| Formula | Symmetry | Method | In₂GaAlAs₄–In₂GaAlSb₄ mixing energy (R3m endmembers as reference) [meV atom⁻¹] |
|---|---|---|---|
| In₄Ga₂Al₂Sb₃As₅ | Pm | DFT-LDA | 32.48 |